dissociative electron attachment to gas-phase WF2Cl yielding F⁻ and WFCl
functional: r2SCAN-D4//ωB97X-D3(BJ)
remark: not checked against measurements; a ground state's spin is unsure
thermodynamic threshold energy at 0 K: 2.71 eV

gas-phase dissociative ionization e⁻ + TiCl(OMe)3 → Ti(OMe)3 + Cl⁺ + 2 e⁻
functional: ωB97M-V//ωB97X-D3(BJ)
remark: not checked against measurements
thermodynamic threshold energy at 0 K: 17.14 eV

gas-phase dissociative ionization e⁻ + B(iPr)Cl2 → B(iPr)Cl⁺ + Cl + 2 e⁻
functional: ωB97M-V//ωB97X-D3(BJ)
remark: not checked against measurements
thermodynamic threshold energy at 0 K: 11.64 eV

the gas-phase dissociative ionization e⁻ + SbBr2 → SbBr + Br⁺ + 2 e⁻
functional: B2GP-PLYP-D3(BJ)//ωB97X-D3(BJ)
remark: not checked against measurements
thermodynamic threshold energy at 0 K: 14.32 eV